{"compound": "SrBiO(BO₃)", "space_group": "C2/m", "method": "r²SCAN+SOC", "SOC-corrected r2SCAN band gap [eV]": 3.18}
{"compound": "ScCoP", "space_group": "Pnma", "method": "r2SCAN", "Sc 3d projected DOS at the Fermi level (states/eV per Sc atom)": 0.31, "Co 3d projected DOS at the Fermi level (states/eV per Co atom)": 0.45, "P 3p projected DOS at the Fermi level (states/eV per P atom)": 0.10}
{"compound": "Ca3PdIn3Si2", "space_group": "P-62m", "method": "r2SCAN", "4d orbital population per Pd atom (occupied states)": 9.4, "occupied Pd 4d band centre relative to E_F [eV]": -3.03, "5s orbital population per In atom (occupied states)": 1.2, "occupied In 5s band centre relative to E_F [eV]": -5.80, "5p orbital population per In atom (occupied states)": 2.4, "occupied In 5p band centre relative to E_F [eV]": -2.85}
{"compound": "Ra₂LuSbO₆", "space_group": "Fm-3m", "method": "r2SCAN", "cell volume per atom [Å³ per atom]": 15.1}